r²SCAN gives an O atom (bonded to 2 In, 1 Ga and 1 Zn; 2.70 Å from the defect) at an O vacancy holding two H (charge 0; as two H on metals; the missing O was bonded to 3 In; nearest metals In at 2.0 Å, In at 2.4 Å, In at 2.5 Å, In at 2.6 Å and In at 3.1 Å) in a-In–Ga–Zn–O with cation ratio In:Ga:Zn = 5:1:6 (remark: such values missed their lab check; a learned potential made the glass; includes a lasting rearrangement of the glass) a quadrupole coupling C_Q of ¹⁷O of -2.74 MHz and a field-gradient asymmetry η of 0.56.

r²SCAN with semicore states predicts that an O atom (bonded to 3 Ga at 1.86 to 1.89 Å) in amorphous In-Ga-Zn oxide (In:Ga:Zn = 1:3:2) (defect-free, quenched sample 1) (remark: such values missed their lab check; a learned potential made the glass) has a quadrupole coupling C_Q of ¹⁷O of 5.65 MHz.

HSE06 on r²SCAN geometries predicts that an O atom (bonded to 3 Ga; 2.59 Å from the defect) at an O vacancy (charge 0; the missing O was bonded to 3 Ga; nearest metals Ga at 1.5 Å, Ga at 1.7 Å, Ga at 2.2 Å, Ga at 3.3 Å and Ga at 3.5 Å) in amorphous Ga2O3 (remark: such values missed their lab check; a learned potential made the glass) has a quadrupole coupling C_Q of ¹⁷O of 5.73 MHz.

LAK on r²SCAN geometries gives an O atom (bonded to 3 In and 1 Zn; 3.26 Å from the defect) at interstitial H (charge +1; as a hydroxyl; nearest metals In at 2.3 Å, Zn at 2.4 Å, Zn at 2.4 Å, Ga at 2.7 Å and In at 2.8 Å) in amorphous InGaZnO4 (cooled at 3 K/ps) (remark: such values missed their lab check; a learned potential made the glass; includes a lasting rearrangement of the glass; the sign means little, as η is near 1) a quadrupole coupling C_Q of ¹⁷O of 1.33 MHz.

LAK on r²SCAN geometries predicts that an O atom (neighbours In at 2.08 Å (which has 5 O), In at 2.14 Å (5 O), In at 2.20 Å (6 O); 2.54 Å from the defect) at interstitial H (charge -1; as H on metal; nearest metals In at 1.9 Å, In at 1.9 Å, In at 2.4 Å, Zn at 2.7 Å and In at 3.0 Å) in a-In–Ga–Zn–O with cation ratio In:Ga:Zn = 10:1:1 (remark: such values missed their lab check; a learned potential made the glass; usually not the lowest form at this charge) has a quadrupole coupling C_Q of ¹⁷O of 4.67 MHz and a field-gradient asymmetry η of 0.07.

LAK on r²SCAN geometries predicts that an O atom (bonded to 3 Ga; 3.65 Å from the defect) at an O vacancy (charge +2; the missing O was bonded to 3 In and 1 Ga; nearest metals In at 2.1 Å, Ga at 2.1 Å, In at 2.4 Å, In at 2.7 Å and Ga at 3.1 Å) in amorphous oxide of In and Ga in the atomic ratio 2:1 (remark: such values missed their lab check; a learned potential made the glass) has a quadrupole coupling C_Q of ¹⁷O of 5.51 MHz.

LAK on r²SCAN geometries predicts that an O atom (neighbours Zn at 1.93 Å (which has 4 O), Zn at 1.98 Å (4 O), Zn at 2.00 Å (4 O), In at 2.11 Å (5 O); 2.29 Å from the defect) at an O vacancy (charge +2; the missing O was bonded to 1 Ga and 3 Zn; nearest metals Ga at 1.8 Å, Zn at 2.0 Å, Zn at 2.2 Å, Zn at 2.7 Å and In at 3.6 Å) in a-In–Ga–Zn–O with cation ratio In:Ga:Zn = 2:1:2 (remark: such values missed their lab check; a learned potential made the glass) has a quadrupole coupling C_Q of ¹⁷O of -2.17 MHz and a field-gradient asymmetry η of 0.47.

r²SCAN gives an O atom (bonded to 3 Ga; 2.99 Å from the defect) at interstitial H (charge +1; as a hydroxyl; nearest metals Ga at 2.5 Å, Ga at 2.5 Å, In at 2.6 Å, Ga at 2.7 Å and In at 3.1 Å) in a-In–Ga–Zn–O with cation ratio In:Ga:Zn = 2:2:1 (remark: such values missed their lab check; a learned potential made the glass) a quadrupole coupling C_Q of ¹⁷O of 4.79 MHz and a field-gradient asymmetry η of 0.43.

HSE06 on r²SCAN geometries gives an O atom (bonded to 1 In and 2 Ga; 3.60 Å from the defect) at an O vacancy holding one H (charge -1; as H on metal; the missing O was bonded to 1 In, 1 Ga and 1 Zn; nearest metals In at 2.0 Å, Zn at 2.1 Å, Ga at 2.6 Å, Ga at 3.2 Å and Zn at 3.5 Å) in a-In–Ga–Zn–O with cation ratio In:Ga:Zn = 1:2:1 (remark: such values missed their lab check; a learned potential made the glass; metals trap two of the electrons, and in HSE06 such forms are almost never as stable as charge +1; includes a lasting rearrangement of the glass) a quadrupole coupling C_Q of ¹⁷O of 5.88 MHz.

LAK on r²SCAN geometries gives an O atom (bonded to 1 In and 3 Zn; 3.97 Å from the defect) at an O vacancy (charge 0; the missing O was bonded to 4 In; nearest metals In at 1.7 Å, In at 1.8 Å, In at 2.5 Å, Zn at 2.9 Å and In at 2.9 Å) in amorphous oxide of In and Zn in the atomic ratio 1:2 (remark: such values missed their lab check; a learned potential made the glass; includes a lasting rearrangement of the glass) a quadrupole coupling C_Q of ¹⁷O of -2.68 MHz.

HSE06 on r²SCAN geometries predicts that an O atom (bonded to 1 In and 3 Zn; 3.10 Å from the defect) at an O vacancy holding two H (charge +2; as one H on metal and a hydroxyl; the missing O was bonded to 3 In and 1 Ga; nearest metals Ga at 1.8 Å, In at 2.3 Å, In at 2.3 Å, In at 2.3 Å and In at 3.5 Å) in a-In–Ga–Zn–O with cation ratio In:Ga:Zn = 5:1:3 (remark: such values missed their lab check; a learned potential made the glass) has a quadrupole coupling C_Q of ¹⁷O of 3.21 MHz.

r²SCAN predicts that an O atom (bonded to 1 In and 2 Ga; 3.10 Å from the defect) at interstitial H (charge +1; as a hydroxyl; nearest metals In at 2.8 Å, Ga at 2.9 Å, In at 2.9 Å, In at 3.1 Å and In at 3.1 Å) in amorphous In-Ga oxide (In:Ga = 3:1) (remark: such values missed their lab check; a learned potential made the glass; includes a lasting rearrangement of the glass) has a quadrupole coupling C_Q of ¹⁷O of 5.42 MHz and a field-gradient asymmetry η of 0.53.

LAK on r²SCAN geometries predicts that an O atom (bonded to 1 In and 2 Ga; 2.60 Å from the defect) at interstitial H (charge +1; as a hydroxyl; nearest metals Ga at 2.4 Å, Zn at 2.5 Å, Ga at 3.2 Å, In at 3.3 Å and In at 3.6 Å) in a-In–Ga–Zn–O with cation ratio In:Ga:Zn = 1:1:2 (remark: such values missed their lab check; a learned potential made the glass) has a quadrupole coupling C_Q of ¹⁷O of 4.53 MHz.

LAK on r²SCAN geometries predicts that an O atom (bonded to 2 In and 1 Zn; 3.16 Å from the defect) at an O vacancy holding two H (charge 0; as two H on metals; the missing O was bonded to 4 In; nearest metals In at 1.9 Å, In at 2.4 Å, In at 2.6 Å, In at 3.5 Å and In at 3.6 Å) in a-In–Ga–Zn–O with cation ratio In:Ga:Zn = 2:1:1 (remark: such values missed their lab check; a learned potential made the glass; includes a lasting rearrangement of the glass) has a quadrupole coupling C_Q of ¹⁷O of 4.53 MHz.

HSE06 on r²SCAN geometries predicts that an O atom (bonded to 1 Ga and 3 Zn; 2.81 Å from the defect) at an O vacancy (charge +2; the missing O was bonded to 1 In, 1 Ga and 2 Zn; nearest metals Zn at 1.8 Å, In at 2.1 Å, Zn at 2.5 Å, Ga at 2.7 Å and Zn at 3.1 Å) in a-In–Ga–Zn–O with cation ratio In:Ga:Zn = 2:1:3 (remark: such values missed their lab check; a learned potential made the glass; includes a lasting rearrangement of the glass) has a quadrupole coupling C_Q of ¹⁷O of 2.97 MHz.

HSE06 on r²SCAN geometries gives an O atom (bonded to 1 In and 2 Zn; 3.81 Å from the defect) at an O vacancy holding one H (charge +1; as H on metal; the missing O was bonded to 2 In and 2 Zn; nearest metals Zn at 1.8 Å, Zn at 1.9 Å, In at 2.0 Å, In at 2.6 Å and In at 3.7 Å) in amorphous In-Ga-Zn oxide (In:Ga:Zn = 4:2:3) (remark: such values missed their lab check; a learned potential made the glass) a quadrupole coupling C_Q of ¹⁷O of 4.99 MHz.

HSE06 on r²SCAN geometries gives an O atom (bonded to 2 In and 2 Zn at 2.01 to 2.26 Å) in amorphous oxide of In and Zn in the atomic ratio 1:1 (defect-free, quenched sample 2) (remark: such values missed their lab check; a learned potential made the glass) a quadrupole coupling C_Q of ¹⁷O of 3.56 MHz.

LAK on r²SCAN geometries gives an O atom (bonded to 3 In and 1 Ga; to 2 In and 1 Ga without the defect; 3.22 Å from the defect) at an O vacancy (charge 0; the missing O was bonded to 3 In and 1 Ga; nearest metals In at 1.7 Å, Ga at 1.7 Å, In at 2.6 Å, In at 2.8 Å and In at 3.5 Å) in amorphous In-Ga-Zn oxide (In:Ga:Zn = 3:1:1) (remark: such values missed their lab check; a learned potential made the glass) a quadrupole coupling C_Q of ¹⁷O of -2.91 MHz.

r²SCAN predicts that an O atom (bonded to 3 Ga; 3.74 Å from the defect) at interstitial H (charge +1; as a hydroxyl; nearest metals Ga at 2.5 Å, Ga at 2.5 Å, Ga at 2.7 Å, Ga at 2.8 Å and Ga at 3.1 Å) in amorphous oxide of In and Ga in the atomic ratio 1:5 (remark: such values missed their lab check; a learned potential made the glass) has a quadrupole coupling C_Q of ¹⁷O of 5.85 MHz and a field-gradient asymmetry η of 0.45.

r²SCAN gives an O atom (bonded to 3 In and 1 Zn; 3.50 Å from the defect) at interstitial H (charge +1; as a hydroxyl; nearest metals In at 2.4 Å, In at 2.7 Å, In at 2.8 Å, In at 2.9 Å and In at 3.3 Å) in amorphous oxide of In and Zn in the atomic ratio 2:1 (remark: such values missed their lab check; a learned potential made the glass) a quadrupole coupling C_Q of ¹⁷O of -0.88 MHz and a field-gradient asymmetry η of 0.69.

r²SCAN gives an O atom (bonded to 3 In; 3.18 Å from the defect) at an O vacancy holding two H (charge +2; as one H on metal and a hydroxyl; the missing O was bonded to 4 In; nearest metals In at 2.0 Å, In at 2.1 Å, In at 2.7 Å, In at 2.8 Å and In at 3.8 Å) in amorphous In2O3 (remark: such values missed their lab check; a learned potential made the glass) a quadrupole coupling C_Q of ¹⁷O of 5.28 MHz and a field-gradient asymmetry η of 0.78.

LAK on r²SCAN geometries predicts that an O atom (bonded to 2 In and 2 Zn; 2.87 Å from the defect) at interstitial H (charge -1; as a hydroxyl; nearest metals Zn at 2.6 Å, In at 2.7 Å, In at 2.8 Å, Zn at 2.9 Å and Zn at 2.9 Å) in amorphous In-Zn oxide (In:Zn = 1:3) (remark: such values missed their lab check; a learned potential made the glass; it may ionize in a larger cell; metals trap two of the electrons, and in HSE06 such forms are almost never as stable as charge +1; the sign means little, as η is near 1) has a quadrupole coupling C_Q of ¹⁷O of 1.86 MHz.

r²SCAN gives an O atom (bonded to 2 In and 1 Ga; 3.98 Å from the defect) at interstitial H (charge -1; as a hydroxyl; nearest metals Zn at 2.3 Å, Ga at 2.4 Å, Zn at 2.7 Å, In at 2.8 Å and Ga at 2.8 Å) in amorphous In-Ga-Zn oxide (In:Ga:Zn = 3:1:2) (remark: such values missed their lab check; a learned potential made the glass; it may ionize in a larger cell; metals trap two of the electrons, and in HSE06 such forms are almost never as stable as charge +1; includes a lasting rearrangement of the glass) a quadrupole coupling C_Q of ¹⁷O of 5.68 MHz and a field-gradient asymmetry η of 0.40.

r²SCAN predicts that an O atom (bonded to 1 In, 1 Ga and 1 Zn; 3.61 Å from the defect) at interstitial H (charge +1; as a hydroxyl; nearest metals In at 2.5 Å, In at 2.7 Å, Ga at 3.0 Å, In at 3.2 Å and In at 3.3 Å) in amorphous In-Ga-Zn oxide (In:Ga:Zn = 1:4:1) (remark: such values missed their lab check; a learned potential made the glass) has a quadrupole coupling C_Q of ¹⁷O of 4.49 MHz and a field-gradient asymmetry η of 0.49.